Computed values

According to r²SCAN+U, orthorhombic Ni3ZrO5 in Cmcm has a maximum on-site magnetic moment of 1.67 μB, a net magnetization of 0.00 T and a ferromagnetic stabilization energy relative to the lowest competing magnetic order of -65 meV per magnetic atom.

At the r²SCAN level, tetragonal MgMn4Ge3 in P4mm shows a volume per atom of 17 Å3/atom.

According to PBEsol with spin-orbit coupling, self-consistent, orthorhombic CmSI in Pmmn has a self-consistent PBEsol magnetocrystalline anisotropy constant K of 1.52 MJ/m³ and a self-consistent PBEsol magnetocrystalline anisotropy energy per magnetic atom of 1.016 meV.

According to diffusion Monte Carlo on cohesion (with LDA's fixed nodes), cubic Be7C2N2 in Fd-3m has a DMC atomization energy per atom of 5.03 eV atom⁻¹.